Computed values

Ga2Al3P3As2 (Cm) by PBE0@PBE -> theoretical energy band gap 2.74 eV
fluorite-type silica (Fm-3m, No. 225) by PBEsol+D3(BJ) (remark: doubtful: it includes the strain energy of another functional's geometry) -> total-energy difference E − E_P1 950.1 meV per atom